First-principles data

Hf2Nb2Rh (I4/mmm), dilute Y solute by r²SCAN => solution energy of Y relative to its pure element 0.75 eV, E_sol(Y) at the solubility limit 0.88 eV, Y impurity relaxation volume Ω_rel 6.0 Å3
Al6Ti24BC18 (P-62m, #189), non-spin-polarized by r²SCAN => calculated density 4.43 g cm⁻³, atomization energy per atom 6.53 eV atom⁻¹, density of states at the Fermi energy 0.21 per eV per atom
TiTaC (P3m1), (0001) surface by r²SCAN => surface energy γ 2.27 J/m2
HfGeSe3 (Pnma, #62) by r²SCAN+rVV10 => enthalpy of formation -1.01 eV atom⁻¹
AuPd6Zr (P4/mmm, #123) by r²SCAN => net magnetization 0.00 μB per atom
Pd4Co3 (1 1 2) surface (C2/m, #12) by r²SCAN (remark: on (112), next to Co and Pd) => r2SCAN energy of CH4 fragments coadsorbed on neighboring sites 0.42 eV
Ga2CaTe4 (Cccm, #66) by DD-r²SCANH with spin-orbit coupling => DD-r2SCANH minimum direct gap minus fundamental gap 0.27 eV
Mn2SiO4 (Pnma), (100) surface by r²SCAN+U+rVV10 => electron affinity χ from a semilocal functional 2.00 eV, ionisation potential from a semi-local functional 4.74 eV
Ni5Nb2Te6 (P-1, #2) by r²SCAN+rVV10 => mean atomic volume 20.4 Å^3/atom
CuHg2InS4 (I-4), (101) surface by r²SCAN+rVV10 => surface energy γ 0.57 J/m2
SnPtS (P213, #198) by derived from a search for surface states (r²SCAN) => fraction of the bulk semilocal band gap retained at the surface 74 %
Al5V (P6322, #182) by r²SCAN => largest site-resolved magnetic moment 1.16 μ_B, magnetisation μ0M 0.00 T, absolute value of the spin polarization at EF 0.00 %, energy change from FM to the most stable non-FM ordering -5 meV per magnetic atom